First-principles data

HSE06 (relaxed in HSE06) + transition-state theory with r²SCAN prefactors predicts that oxygen vacancy (V_O) in amorphous indium zinc oxide with In:Zn = 2:1 (average over samples) (remark: a learned potential made the glass; not checked against measurements) has an E_a(D) of the defect (q = +2, 100–400 °C) of 1.13 eV. r²SCAN+rVV10//rev-vdW-DF2 predicts that the decomposition TiHCl3* → TiCl3* + H* over Al-terminated γ-TiAl(110) (remark: this method puts whole depositions too far uphill; the energy of spin polarization is rev-vdW-DF2's; the slab's lower magnetic state isn't used) has a ΔE of reaction with adsorbates at infinite separation of 0.01 eV. r²SCAN+rVV10 with HSE06 band edges gives a substitutional Zn impurity at the In site (ZnIn) in zinc blende indium phosphide (under the most favourable growth conditions for the dopant, Δμ_Zn = -0.17 eV and Δμ_In = -0.33 eV relative to the elemental phases) (remark: not checked against measurements) a formation energy at the VBM for charge state -1 of 1.01 eV and a defect formation energy at mid-gap of 0.30 eV. RPBE//rev-vdW-DF2 gives the reaction (MeCp)* + O* → cyclo[C(CH2)CHCHCHCH]* + OH* on Ru(0001) (remark: not checked against measurements) a ΔE of reaction with adsorbates at infinite separation of 0.25 eV.